Calculated properties

1. Nb3Mo3AlSn [R3]: r2SCAN lowest plasma frequency ω_p along any direction 1.76 eV, highest Drude plasma frequency along any direction 2.00 eV, ω_p (E ∥ a) 1.76 eV, ħω_p,b 1.76 eV, ω_p (E ∥ c) 2.00 eV, v_F (rms) 2.13 10⁵ m/s
2. monoclinic tantalum ditelluride [C2/m]: r2SCAN lowest plasma frequency ω_p along any direction 1.45 eV, highest Drude plasma frequency along any direction 3.53 eV, ω_p (E ∥ a) 1.47 eV, ħω_p,b 3.53 eV, ω_p (E ∥ c) 1.49 eV, v_F (rms) 4.08 10⁵ m/s
3. CoZr2Se4 [C2/m]: r2SCAN lowest plasma frequency ω_p along any direction 1.28 eV, highest Drude plasma frequency along any direction 3.16 eV, ω_p (E ∥ a) 1.70 eV, ħω_p,b 3.16 eV, ω_p (E ∥ c) 2.98 eV, v_F (rms) 3.90 10⁵ m/s
4. ErNi2Ge2 [I4/mmm]: r2SCAN lowest plasma frequency ω_p along any direction 4.47 eV, highest Drude plasma frequency along any direction 5.88 eV, ω_p (E ∥ a) 4.47 eV, ħω_p,b 4.47 eV, ω_p (E ∥ c) 5.88 eV, v_F (rms) 4.97 10⁵ m/s
5. Ti2Ge [P-62m]: r2SCAN+rVV10 lowest plasma frequency ω_p along any direction 1.62 eV, highest Drude plasma frequency along any direction 4.00 eV, ω_p (E ∥ a) 1.62 eV, ħω_p,b 1.62 eV, ω_p (E ∥ c) 4.00 eV, v_F (rms) 2.90 10⁵ m/s
6. Ca8Fe3N8 [C2/m]: r2SCAN lowest plasma frequency ω_p along any direction 0.61 eV, highest Drude plasma frequency along any direction 1.17 eV, ω_p (E ∥ a) 0.68 eV, ħω_p,b 1.01 eV, ω_p (E ∥ c) 1.17 eV, v_F (rms) 2.19 10⁵ m/s
7. BaPt3Si [P4mm]: r2SCAN lowest plasma frequency ω_p along any direction 3.32 eV, highest Drude plasma frequency along any direction 3.62 eV, ω_p (E ∥ a) 3.32 eV, ħω_p,b 3.32 eV, ω_p (E ∥ c) 3.62 eV, v_F (rms) 7.16 10⁵ m/s
8. KIr2O6 [P-31m]: r2SCAN lowest plasma frequency ω_p along any direction 0.04 eV, highest Drude plasma frequency along any direction 1.25 eV, ω_p (E ∥ a) 1.25 eV, ħω_p,b 1.25 eV, ω_p (E ∥ c) 0.04 eV, v_F (rms) 2.17 10⁵ m/s
9. ZrCoGe [Pnma]: r2SCAN lowest plasma frequency ω_p along any direction 2.06 eV, highest Drude plasma frequency along any direction 2.54 eV, ω_p (E ∥ a) 2.06 eV, ħω_p,b 2.54 eV, ω_p (E ∥ c) 2.33 eV, v_F (rms) 2.18 10⁵ m/s
10. TiBi2H [R3m]: r2SCAN lowest plasma frequency ω_p along any direction 0.68 eV, highest Drude plasma frequency along any direction 6.97 eV, ω_p (E ∥ a) 6.97 eV, ħω_p,b 6.97 eV, ω_p (E ∥ c) 0.68 eV, v_F (rms) 7.57 10⁵ m/s
11. PrMn2Si2 [I4/mmm]: r2SCAN lowest plasma frequency ω_p along any direction 2.24 eV, highest Drude plasma frequency along any direction 2.87 eV, ω_p (E ∥ a) 2.24 eV, ħω_p,b 2.24 eV, ω_p (E ∥ c) 2.87 eV, v_F (rms) 2.65 10⁵ m/s
12. AuPb3 [I-42m]: PBEsol lowest plasma frequency ω_p along any direction 3.49 eV, highest Drude plasma frequency along any direction 4.75 eV, v_F (rms) 5.82 10⁵ m/s, ρλ product 19.8 10⁻¹⁶ Ω m², best-axis ρλ product 14.6 10⁻¹⁶ Ω m², highest ρλ among the transport axes 24.1 10⁻¹⁶ Ω m²
13. Co2CuGe2 [Pmma]: r2SCAN lowest plasma frequency ω_p along any direction 3.03 eV, highest Drude plasma frequency along any direction 6.41 eV, ω_p (E ∥ a) 4.09 eV, ħω_p,b 6.41 eV, ω_p (E ∥ c) 3.03 eV, v_F (rms) 5.13 10⁵ m/s
14. MnIr8 [I4/mmm]: r2SCAN lowest plasma frequency ω_p along any direction 5.55 eV, highest Drude plasma frequency along any direction 5.75 eV, ω_p (E ∥ a) 5.55 eV, ħω_p,b 5.55 eV, ω_p (E ∥ c) 5.75 eV, v_F (rms) 4.71 10⁵ m/s
15. MoFeSi [Pnma]: r2SCAN lowest plasma frequency ω_p along any direction 1.28 eV, highest Drude plasma frequency along any direction 2.65 eV, ω_p (E ∥ a) 1.28 eV, ħω_p,b 2.65 eV, ω_p (E ∥ c) 1.89 eV, v_F (rms) 1.98 10⁵ m/s
16. Sc3Ni2Zn9 [Immm]: r2SCAN lowest plasma frequency ω_p along any direction 3.84 eV, highest Drude plasma frequency along any direction 4.50 eV, ω_p (E ∥ a) 4.50 eV, ħω_p,b 3.88 eV, ω_p (E ∥ c) 3.84 eV, v_F (rms) 3.88 10⁵ m/s